r²SCAN run on Y3Mn2Ge7 [Cmmm] finished: energy of formation = -0.5 eV per atom
r²SCAN run on La8CoRh5 intermetallic [I-4, tetragonal] finished: energy of formation = -0.6 eV per atom
r2SCAN+rVV10 run on C12H15Cl2NO2S [Cc, monoclinic] finished: energy of formation = -0.2 eV per atom
r²SCAN run on Pt3Cd intermetallic [Pm-3m, cubic] finished: energy of formation = -0.2 eV per atom
r²SCAN run on Y2Ru3Ir [P63/mmc] finished: energy of formation = -0.5 eV per atom
r²SCAN run on ScPt8 intermetallic [I4/mmm, tetragonal] finished: energy of formation = -0.5 eV per atom
r²SCAN run on V12Co intermetallic [R-3m, rhombohedral] finished: energy of formation = 0.1 eV per atom
r2SCAN+rVV10 run on RbPuGeSe3 [P2_1/m, monoclinic] finished: energy of formation = -1.3 eV per atom
r²SCAN run on CaLa9Y2 intermetallic [P4/mmm, tetragonal] finished: energy of formation = 0.0 eV per atom
r²SCAN run on La2IrAu3Ge4 [P4mm] finished: energy of formation = -0.7 eV per atom
r²SCAN run on zinc gallium aluminum selenide (ZnGaAlSe4) [I-4, tetragonal] finished: energy of formation = -0.9 eV per atom
r²SCAN run on MnCoGa2 intermetallic [P4/mmm, tetragonal] finished: energy of formation = -0.2 eV per atom